First-principles data

## RuWO5 (Amm2)
r²SCAN+rVV10 results
electronic density of states near the Fermi level (within about 0.2 eV): 0.239 states/eV per atom

## FeCoPd (P3m1), -1% uniaxial strain along [0001]
GGA-PBEsol results
strain averaged over the two transverse directions: 0.419 %